Within MACE-MPA-0+D3(BJ) (machine-learned potential), KLiNb2O6 (R3) (remark: doubtful: the cell and its end members may not have kept one structure) is found to have a formation energy referenced to the R3c phases of LiNbO3 and KNbO3 of 59.43 meV/atom.